The (v<sub>N</sub>–O<sub>N</sub>) defect complex in AlN (charge -1, spin 1/2, about Cs symmetry, nucleus: Al with 3 N at 1.92 to 1.93 Å and 1 Al at 2.61 Å, 2.61 Å from the atom with the most spin) was studied in hybrid DFT (HSE06), where its quadrupole coupling constant C<sub>Q</sub>(²⁷Al) equals -7.28 MHz, its quadrupolar asymmetry parameter η<sub>Q</sub> equals 0.12, its local spin population from Voronoi analysis equals 0.037 electrons, its local s-channel spin population (PAW-sphere projection) equals -0.004 electrons, its integrated p spin density inside the atomic PAW sphere equals -0.001 electrons and its d contribution to the site's PAW-sphere spin magnetisation equals 0.005 electrons.
Within r2SCAN on HSE06 geometries, the (H<sub>i</sub>–N<sub>O</sub>) defect complex in corundum (Al<sub>2</sub>O<sub>3</sub>) (charge +1, spin 1/2, about C1 symmetry, nucleus: Al with 5 O at 1.82 to 2.01 Å and 1 N at 2.18 Å, 2.18 Å from the atom with the most spin) is found to have a quadrupole coupling constant C<sub>Q</sub>(²⁷Al) of 4.40 MHz and a local spin population from Voronoi analysis of 0.004 electrons.